r2SCAN predicts that CaCdNb4O12 (C2/m) (-0.5% uniaxial strain along [010]) has an electron effective mass of 1.40 m₀.
TASK gives PtN2 (Pa-3) (+0.8% biaxial strain in the (001) plane) an electron effective mass of 0.53 m₀.
r2SCAN predicts that Sn2PbSrO6 (I-42m) ((100) in-plane biaxial strain of +3%) has an electron effective mass of 0.40 m₀.
r2SCAN predicts that Mg6OsS6O2 (I4/mmm) has an electron effective mass of 1.72 m₀.
HSE06+D3 gives TiCl2 (Fmm2) (+1% biaxial strain in the (010) plane, other dimensions held) (remark: doubtful) an electron effective mass of 1.07 m₀.
HSE06 predicts that In2CaGeO6 (R-3) has an electron effective mass of 0.34 m₀.
r2SCAN gives MgCdHg2Se4 (P-1) (-2.4% biaxial strain in the (010) plane) an electron effective mass of 0.32 m₀.
PBEsol predicts that Li3SbSSe3 (R3m) has an electron effective mass of 0.62 m₀.